## BiAlTeCl4 (space group I-4)
r2SCAN + spin-orbit coupling results
valence spin splitting: 0.00 meV
conduction spin splitting: 35 meV

## FeCoPt (space group P6$_3$/mmc, no. 194)
r2SCAN results
formation energy: -0.18 eV per atom

## Ir₂GaBiS₆ (space group #11)
r2SCAN results
formation energy: -0.57 eV per atom

## Sr$_6$Au$_2$N (space group P2$_1$/c, no. 14)
r2SCAN results
states at the Fermi level per eV per atom of its element (Sr 4d): 0.53
states at the Fermi level per eV per atom of its element (Au 5d): 0.030
states at the Fermi level per eV per atom of its element (N 2p): 0.16